Calculated properties

Li2Sr3Si2 [No. 57] by HSE06 -> theoretical electronic band gap 0.7 eV
Li2MnScSe4 [No. 10] by HSE06 -> theoretical electronic band gap 0.0 eV
ThAs8O18 [No. 15] by HSE06 -> theoretical electronic band gap 5.5 eV
FrGdS2 [No. 166] by HSE06 -> theoretical electronic band gap 3.0 eV
Mn(BH4)2 [P-4n2] by HSE06 -> theoretical electronic band gap 5.3 eV
Ag2ZnAl2 [No. 15] by r2SCAN -> theoretical electronic band gap 0.0 eV
Zr2TiPd4As4 [No. 6] by HSE06 -> theoretical electronic band gap 0.0 eV
MgAg8Sn2 [No. 71] by r2SCAN -> theoretical electronic band gap 0.0 eV